monoclinic RbNaPuS3 [P2_1/m]
functional: r2SCAN+rVV10
energy above the hull (EAH): 51 meV/atom
cohesive energy of the solid: 4.12 eV/atom
crystallographic density D_x: 4.59 g cm⁻³
energy of formation including the spin-orbit interaction: -1.651 eV/atom